First-principles data

formula	symmetry	functional	remark	ΔEf [eV atom⁻¹]
CdZn3SSe2Te	Pm, monoclinic	PBEsol+D3(BJ)	doubtful: it includes the strain energy of another functional's geometry	-0.51
NbTa2Zn3F18	Immm, orthorhombic	DFT-r2SCAN	-	-2.92